crystal & case & functional & remark & ΔE$_{uptake}$ of the ligand [eV] \\
\hline
amorphous AlOF & reaction AlBr* + F* + HBr(g) → AlBr2* + HF(g) at a top Al atom (originally bonded to 4 F and 2 O), in a rebuilt form of the surface, 1.39 nm² cell & rev-vdW-DF2//r2SCAN+rVV10 & not checked against measurements; a state may be metastable; one site of one small amorphous model & 0.53 \\